Calculated properties

Ca2CuS4Y in Pnma, No. 62 by DFT-r2SCAN => magnetic moment 0.00 Bohr magnetons per atom
Pt6TbY in Fm-3m, No. 225 by r²SCAN+rVV10 (remark: 4f moments left out) => magnetic moment 0.00 Bohr magnetons per atom
Nb4Ru5Sn4 in P-43m, No. 215 by DFT-r2SCAN => magnetic moment 0.00 Bohr magnetons per atom
Th3Zr3CN5 in Cm by DFT-r2SCAN => magnetic moment 0.00 Bohr magnetons per atom
As4Na8Ti in Fd-3m, No. 227 by DFT-r2SCAN => magnetic moment 0.00 Bohr magnetons per atom
Be3PPd4 in P4/mmm, No. 123 by DFT-r2SCAN => magnetic moment 0.00 Bohr magnetons per atom
Ca3Mn8O16Sr in Pm, No. 6 by DFT-HSE06 => magnetic moment 0.00 Bohr magnetons per atom
Mo2N in C2/m by DFT-r2SCAN => magnetic moment 0.00 Bohr magnetons per atom
CaPSY in Pmmn, No. 59 by DFT-r2SCAN => magnetic moment 0.00 Bohr magnetons per atom
Ag6BiO8 in Fm-3m, No. 225 by r²SCAN+rVV10 => magnetic moment 0.00 Bohr magnetons per atom
Rb2BeH4 in Pnma by r²SCANh => magnetic moment 0.00 Bohr magnetons per atom
LiS6Ti3 in P-3m1, No. 164 by r²SCAN+rVV10 => magnetic moment 0.00 Bohr magnetons per atom